First-principles data

We ran r2SCAN+rVV10 on a free-standing (101) film of 6 cation layers cut from tetragonal (P42/nmc) HfO2 (indexed on a 3.6 × 3.6 × 5.2 Å cell, bare, doped with 2 Nd for Hf and 1 O vacancy per 45 Å² cell, dopants in the outermost cation layer) (remark: this method missed its lab check; the doped film is only metastable; includes the doped film's leaving its phase with the dopants in the middle) and found that its segregation energy from the film's middle (negative if favorable) is -0.461 eV per Nd.